Simulation summary

Formula & Space group & Case & Theory & Long-wavelength refractive index (HSE06-IPA) & Zero-frequency IPA birefringence from the HSE06 band structure \\
\hline
RbFeF₆ & R-3, no. 148 & wavelength: 193 & HSE06 with independent particles, at long wavelengths & 1.71 & 0.010 \\
Li2FeRhO4 & P2/m & wavelength: 193 & HSE06 with independent particles, at long wavelengths & 2.19 & 0.221 \\
La₂Pt₂O₇ & Fd-3m, no. 227 & wavelength: 193 & HSE06 with independent particles, at long wavelengths & 2.35 & 0.000 \\
Bi₂SnS₄ & Pnma, no. 62 & wavelength: 193 & HSE06 with independent particles, at long wavelengths & 3.26 & 0.350 \\